Task: estimate the r2SCAN meta-GGA result for the (01-1) surface of Na2Cu2Si4O11 (space group P-1) (ending in Cu over NaO).
Answer: magnetization integrated within the sphere around each topmost Cu atom 0.60 μB